First-principles data

r²SCAN ΔSCF on r²SCAN+rVV10 geometries predicts that a surface Si atom (bonded to 3 N, and to N of the adsorbate; 0.2 Å below the adsorbate-free surface's top heavy atom; one of 3 alike) beside reacted Ti(NMe2)4 (split into C6H18N3Ti (on N and Si) and C2H6N (on Si)) on clean β-Si3N4(0001) surface (surface concentration Γ = 0.67 nm⁻²) (remark: its lab check passed, but had no case like this; the surface is metastable, as it has a lower form; other products may be lower) has a BE(Si 2p3/2) relative to E_vac of the surface prior to adsorption (single-line experimental calibration) of 107.05 eV, a ΔBE(Si 2p3/2) vs. the substrate peak of 0.24 eV, a Si 2p3/2 core-level shift excluding final-state screening, relative to the same line of the substrate of 0.31 eV and a final-state relaxation term in BE(Si 2p3/2) − BE(substrate Si 2p3/2) of -0.07 eV.

HSE06 ΔSCF on r²SCAN+rVV10 geometries predicts that a surface Si atom (bonded to 4 Si, and to Cu of the adsorbate; 1.1 Å below the adsorbate-free surface's top heavy atom) beside the adsorbed product of the step Si-H* + Cu(dmap)2 → Si-Cu(dmap)* + Hdmap (dmap = 1-dimethylamino-2-propoxo) on silicon (100) surface in the 2×1 reconstruction with one hydrogen atom bonded to each dimer atom (surface concentration Γ = 0.85 nm⁻²) (remark: its lab check passed, but had no case like this; the product may have lower forms) has a BE(Si 2p3/2) relative to E_vac of the surface prior to adsorption (single-line experimental calibration) of 104.13 eV and a ΔBE(Si 2p3/2) vs. the substrate peak of 0.22 eV.